Compound & Symmetry & Case & Theory & Remark & Formation energy [eV] \\
\hline
In3AlO6 & P-6m2, hexagonal & neutral O-site vacancy (VO) (next to 3 Al), 30-atom simulation cell, with respect to the elemental phases & r2SCAN+D3(BJ)-ATM & - & 6.21 \\
SrCa2Au & P4mm & neutral Au-on-Ca antisite (next to 4 Au, 8 Ca and 1 Sr), 32-atom cell, from the pure elements & PBEsol & doubtful: a reported test of magnetic order or of stability may not show what is said of it & -0.09 \\